[HSE06+D3(BJ)] Cu₂Te [Cmcm], 2D form, 2 monolayers (remark: doubtful: the k-mesh, or the interpolation on it, may be too coarse): mean density of states in a window of roughly ±0.2 eV centred on EF = 0.468 states/eV per atom
[GGA-PBEsol] Mg5La2Y [I4/mmm], (110) surface, 12.9 Å film: mean density of states in a window of roughly ±0.2 eV centred on EF = 1.040 states/eV per atom
[EV93] Zr5Ru [P4/mmm], (110) surface, 4.6 Å film: mean density of states in a window of roughly ±0.2 eV centred on EF = 1.237 states/eV per atom
[GGA-PBEsol] ErFe₂B₂ [I4/mmm] (remark: doubtful): mean density of states in a window of roughly ±0.2 eV centred on EF = 1.732 states/eV per atom
[r²SCAN] Ga₃Bi(0001) surface [P6₃/mmc], 4.6 Å thin film (remark: doubtful): mean density of states in a window of roughly ±0.2 eV centred on EF = 0.546 states/eV per atom
[rMS-RPBEl] ZrTaSn₂Se₈ [P2/m], 2D form, 2 monolayers (remark: doubtful: the cells may differ in a second way, such as a distortion that only some of them made, so their differences needn't come from the stated change): mean density of states in a window of roughly ±0.2 eV centred on EF = 0.154 states/eV per atom
[r²SCAN] Au8Ge [I4/mmm] (remark: doubtful): mean density of states in a window of roughly ±0.2 eV centred on EF = 0.293 states/eV per atom
[r2SCAN+rVV10] NiBiSe(001) surface [P2₁3], 12.3 Å thin film: mean density of states in a window of roughly ±0.2 eV centred on EF = 0.488 states/eV per atom